compound	space group	theory	energy of formation [eV per atom]
Zn₂As₂O₇	P1̄, no. 2	r2SCAN	-1.50
Mg₄IrRhGe₂	P6̄m2, no. 187	PET-OMat-S (machine-learned potential)	-0.48
UFeSi	Pnma, no. 62	MACE-MPA-0 (machine-learned potential)	-0.46
SnGeO4	I41md	r2SCAN	-1.79